r²SCAN-D4//ωB97X-D3(BJ) gives the gas-phase reaction e + TiF2Cl2 → TiF2Cl + Cl⁺ + 2e (remark: not checked against measurements) a thermochemical threshold energy at 0 K of 17.31 eV.
r²SCAN+rVV10 predicts that lone Bi atom on a substrate-free pristine 1T-PtS2 single layer (remark: not checked against measurements) has a barrier to pass through the sheet from where it lands of 2.95 eV.
harmonic transition-state theory on r²SCAN+rVV10//rev-vdW-DF2 predicts that the reaction CH2NH* → CHNH* + H* on Al-terminated RuAl(100) (remark: the same calculation in rev-vdW-DF2 missed its lab check on barriers) has a log10 of the forward rate constant in s⁻¹ (200 °C) of 7.1, a log10 of the forward rate constant in s⁻¹ (300 °C) of 8.2, a log10 of the forward rate constant in s⁻¹ (400 °C) of 9.0, a log10 of the backward rate constant in s⁻¹ (300 °C, per site at unit coverages) of 10.3 and a log10 of the reaction probability per collision from the gas (300 °C) of 0.0.
r²SCAN+rVV10 gives the ligand transfer O* + SOCl2 → O-SOCl* + Cl*, which hands Cl to a top Zr atom (originally bonded to 6 O) on clean (-111)-oriented slab of monoclinic ZrO2 (1.33 nm^2 surface supercell) (remark: not checked against measurements; the ligand ends on another atom) an activation barrier (from the adsorbed state) of 0.06 eV, a transition-state energy (relative to the separated reactants) of -1.17 eV, a reverse barrier of 2.07 eV and an overall barrier (largest rise from any state to a later one) of 0.06 eV.
optB88-vdW//r²SCAN+rVV10 predicts that tetrakis(ethylmethylamido)hafnium adsorbed on a full inhibitor layer of acetic acid (bound by AcOH + NH2* → C2H3O2* + NH3; 4.3 per nm²), less one molecule per cell, on amorphous Si3N4 with 4.3×10¹⁴ cm⁻² NH2 and 4.3×10¹⁴ cm⁻² NH (simulation cell cross-section 1.16 nm²) (remark: not checked against measurements; crowded by its periodic images; one patch of a glass that a learned potential made; the slab has a lower form) has a molecular adsorption energy (negative if bound) of -1.45 eV.
PBE0-D3(BJ)//ωB97X-D3(BJ) predicts that the gas-phase dissociative ionization e⁻ + MnF4 → MnF3 + F⁺ + 2 e⁻ (remark: not checked against measurements) has a thermochemical threshold energy at 0 K of 19.72 eV.
r²SCAN molecular dynamics predicts that the recoil ejection of F from the surface of Si(100)-(2×1), with one Cl on each dimer atom, then modified (Cl replaced by F: 6.8 per nm²) (kick along the outward normal to the F atom, which has 1 F-Si bond to the surface and is outermost, 1.18 nm² cell at 0 K, one trajectory after a recoil of 6.915 eV) has a magnetic moment within the F's atomic spheres (at 6.73 fs) of 0.00 μB, a magnetic moment within the F's atomic spheres (at 14.89 fs) of 0.00 μB, a magnetic moment within the F's atomic spheres (at 25.4 fs) of 0.36 μB, a magnetic moment within the F's atomic spheres (at 36.56 fs) of 0.52 μB, a magnetic moment within the F's atomic spheres (at 53.1 fs) of 0.58 μB and a magnetic moment within the F's atomic spheres (at 72.29 fs) of 0.61 μB.
PBE0-D3(BJ)/SMD//B3LYP-D4 predicts that the wet-etch step in which aqueous OH⁻ breaks the Si-H bond of the silicon model cluster SiH2(SiH3)-H (plus 3 explicit H2O, etchant conc. 1 M, proceeding associatively) (remark: this method missed its lab check; the change with temperature is unreliable) has a log10 of the Eyring rate per bond in s⁻¹ (80 °C, 1 mol/L of etchant) of 2.1.
DFT (r2SCAN) predicts that a Zn atom (bonded to 4 O; 3.62 Å from the defect) at an O vacancy holding one H (charge +1; as H on metal; the missing O was bonded to 2 Ga and 1 Zn; nearest metals Ga at 1.8 Å, Ga at 2.1 Å, Ga at 3.2 Å, Zn at 3.4 Å and Zn at 3.4 Å) in amorphous InGaZnO_x (In/Ga/Zn molar ratio 1/1/2) (remark: not checked against measurements; a learned potential made the glass; includes a lasting rearrangement of the glass; without the cell's charged background, about 0.2 eV higher per unit of positive charge; with the core hole its sign may differ) has an initial-state Zn 1s binding-energy shift (relative to its element's mean in the defect-free film) of 0.16 eV and an initial-state Zn 1s binding-energy shift (relative to the same atom without the defect) of 0.24 eV.
optB88-vdW on rev-vdW-DF2 geometries gives an ordered monolayer of the sulfonic acid C12H26O3S (R-SO3H → RSO3* + H*, R = dodecyl, H* on a surface anion) on adsorbate-free monoclinic HfO2(001) surface (grafting density 2.53 molecules/nm², 2 per simulation cell) (remark: not checked against measurements; includes a rearrangement of the surface) a reaction energy per molecule (from the uncoated surface and the gas, negative if favourable) of -4.35 eV.
harmonic transition-state theory on RPBE//rev-vdW-DF2 gives the reaction PF2* → PF* + F* on Al/Ni-terminated NiAl(110) a log10 of the forward rate constant in s⁻¹ (200 °C) of 10.8, a log10 of the forward rate constant in s⁻¹ (300 °C) of 11.0, a log10 of the forward rate constant in s⁻¹ (400 °C) of 11.2 and a log10 of the backward rate constant in s⁻¹ (300 °C, per site at unit coverages) of 4.3.
binary-encounter-Bethe (BEB) theory on Hartree-Fock orbitals with an ωB97M-V threshold predicts that gaseous V(O)Me (name: methyloxovanadium) (remark: not checked against measurements; Hartree-Fock's electronic state may differ from DFT's) has a total electron-impact ionization cross section at 10 eV of 0.186 Å², a total electron-impact ionization cross section at 12 eV of 0.495 Å², a total electron-impact ionization cross section at 15 eV of 1.41 Å², a total electron-impact ionization cross section at 20 eV of 3.31 Å², a total electron-impact ionization cross section at 30 eV of 5.76 Å² and a total electron-impact ionization cross section at 50 eV of 7.78 Å².